Computed values

vacant Ga site with added H near the interface between amorphous SiO<sub>2</sub> and the amorphous InGaZnO<sub>4</sub> beneath it, 2.6 Å deep in a-InGaZnO<sub>4</sub>, measured from interface 1; r²SCAN (remark: one site in one model; this method missed its lab check); O-H bond distance, charge state +1 0.986 Å; harmonic O-H stretch frequency at charge +1 3338 1/cm; anharmonic oxygen-hydrogen stretching wavenumber, charge +1 3037 1/cm; O-D stretch frequency in the harmonic approximation, charge state +1 2430 1/cm; anharmonic stretch wavenumber of the O-D bond, charge +1 2273 1/cm